Simulation summary

Task: estimate the PBEsol + Landauer transport result for the Σ59 (553)[1-10] symmetric tilt grain boundary in fcc Au (remark: the same calculation in r2SCAN missed its lab check).
Answer: RA product 0.305 fΩ m², mean electron reflection probability 20.8 % and areal Landauer conductance 0.6818 ×10¹⁵ S/m²

Q: What does PBEsol + Landauer transport give for the contact between the (110) face of body-centered cubic molybdenum and the (001) face of ZrSi2 in the C49 structure (listed from the bottom up, matched at 12:3 surface cells, strained by up to 1.9%, each crystal's close-packed rows turned from the last one's by 17°) (remark: the same calculation in r2SCAN missed its lab check on sharp joins of pure metals; an idealized interface; may not be converged)?
A: The RA product is 3.17 fΩ m², the average probability that an electron coming from the lower Mo is reflected is 83.1 %, the averaged electron reflection probability from the overlying ZrSi2 side is 46.9 % and the areal Landauer conductance is 0.2047 ×10¹⁵ S/m².